First-principles data

ordered ZnSe₀.₅S₀.₅ [P4̄m2]; G0W0 with spin-orbit coupling; computed band gap: 3.01 eV
HfZr₂N₄ [Cmcm]; HSE; computed band gap: 0.68 eV
TaW₇ [P4/mmm]; r²SCAN; magnetic moment: 0.00 μB/atom
ScGe2 [Cmcm], (111) surface; r²SCAN (remark: on (111), C next to Ge and Sc, H to Ge); energy of CH4's fragments side by side in r2SCAN: 0.90 eV